| Formula | Space group | measured | Theory | Remark | Calculated E_gap [eV] |
|---|---|---|---|---|---|
| MgHf4Ru5 | P4/mmm | - | DFT-r2SCAN | - | 0.00 |
| Ta₃Mn₈Al | P3m1, trigonal | - | DFT-r2SCAN | - | 0.00 |
| BaTa12S16 | Cm | - | DFT-HSE06 | - | 0.00 |
| Cs2ReH9 | P-62m | - | DFT-HSE06 | - | 5.91 |
| Am₃CmZr₄O₁₄ | R3̄m, rhombohedral | - | DFT-r2SCAN | - | 0.66 |
| orthorhombic perovskite terbium orthoferrite | - | - | r2SCAN+U | 4f levels left out | 2.68 |
| C₈HKN₄O₂ | P2₁/c, monoclinic | - | DFT-HSE06 | - | 2.20 |
| Ag₅Au₆Zn | Cmmm, orthorhombic | - | DFT-r2SCAN | - | 0.00 |
| Cs₂NaGa₃F₁₂ | R3̄m, rhombohedral | - | DFT-r2SCAN | - | 6.60 |
| CoIr₂Se₆ | Pnnm, orthorhombic | - | DFT-HSE06 | - | 0.00 |
| tin monoxide | Pbcm, orthorhombic | SnO (P4/nmm): band gap 0.7 eV (indirect, approximate) | r2SCAN+rVV10 | - | 1.89 |
| NaMnI3 | P21/m | - | DFT-HSE06 | - | 3.65 |
| KAlTe₂ | I4/mcm, tetragonal | - | GW (G0W0 from r2SCAN) | - | 3.08 |
| CsCaMnCl₆ | C2, monoclinic | - | DFT-HSE06 | - | 1.97 |
| NaLa₂(CO₃)₃F | P6̄m2, hexagonal | - | DFT-HSE06 | - | 6.02 |
| CaYbC₂Br | P1̄, triclinic | - | DFT-r2SCAN | - | 0.00 |